Computed values

## monoclinic MgCoPdO3 (No. 11)
r2SCAN+U results
density: 6.48 g/cm³
energy above competing phases: 89 meV/atom
states at Fermi level: 0.07 per eV per atom

## orthorhombic W3N5 (No. 61)
DFT (r2SCAN) results
volume: 11.2 Å³/atom

## tetragonal YZr2Te3 (No. 139)
r2SCAN+rVV10 results
volume: 27.8 Å³/atom

## Pt3S2 (I213)
r2SCAN+rVV10 results
formation energy: 0.13 eV/atom